Calculated properties

ScTi$_3$Bi$_2$P$_2$ (P3m1) | LDA | electronic density of states near the Fermi level (within about 0.2 eV) 0.718 states/eV per atom | Hill shear modulus 44.14 GPa | Young's modulus (Voigt–Reuss–Hill average) 116.9 GPa | elastic stiffness c11 140.4 GPa | elastic stiffness c12 99.99 GPa | elastic stiffness c13 87.96 GPa
Zr$_2$CuAsP (P3m1) | r2SCAN | electronic density of states near the Fermi level (within about 0.2 eV) 0.445 states/eV per atom
1T-NbSe$_2$ (P$\bar{3}$m1), +4.5% shear, axes [0001] and [11$\bar{2}$0] | r2SCAN+D3(BJ) | electronic density of states near the Fermi level (within about 0.2 eV) 0.591 states/eV per atom | avg. Fermi velocity v$_F$ 4.619 10⁵ m/s | energy relative to the unstrained structure 2.486 meV atom⁻¹ | τ 0.800 GPa
Cu$_3$Pd$_3$In$_2$SnSb (Pm), +1.5% (001) biaxial strain, out-of-plane dimension fixed | r2SCAN | electronic density of states near the Fermi level (within about 0.2 eV) 0.278 states/eV per atom | mean biaxial stress (tension positive) 3.516 GPa
Tl$_2$PBi (I$\bar{4}$2d), +1.5% shear, axes [001] and [110] | r2SCAN | electronic density of states near the Fermi level (within about 0.2 eV) 0.094 states/eV per atom | energy relative to the unstrained structure 0.508 meV atom⁻¹ | τ 0.325 GPa
Sc3S4 (C2/m) | PBEsol | electronic density of states near the Fermi level (within about 0.2 eV) 0.283 states/eV per atom
Ti2TaSn (P42/mmc), +1% biaxial strain in the (001) plane | optB88-vdW | electronic density of states near the Fermi level (within about 0.2 eV) 1.676 states/eV per atom
Nb5Cr4 (I4/mmm) | PBEsol | electronic density of states near the Fermi level (within about 0.2 eV) 0.793 states/eV per atom
WRh$_2$Al (P4/mmm), -2% isotropic strain within the (100) plane | HSE06 | electronic density of states near the Fermi level (within about 0.2 eV) 0.198 states/eV per atom | avg. Fermi velocity v$_F$ 8.952 10⁵ m/s | energy relative to the unstrained structure 21.73 meV atom⁻¹ | mean biaxial stress (tension positive) -12.94 GPa
URhGa$_5$ (P4/mmm), uniaxially strained by +2.4% along [100] | PBEsol | electronic density of states near the Fermi level (within about 0.2 eV) 0.637 states/eV per atom | energy relative to the unstrained structure 6.101 meV atom⁻¹ | uniaxial tensile stress (negative in compression) 4.599 GPa
TaVW$_6$ (Cmmm) | HSE06 (remark: doubtful) | electronic density of states near the Fermi level (within about 0.2 eV) 0.319 states/eV per atom
TiZr$_2$C$_2$ (Immm), +1% isotropic strain within the (001) plane | MS1 | electronic density of states near the Fermi level (within about 0.2 eV) 0.499 states/eV per atom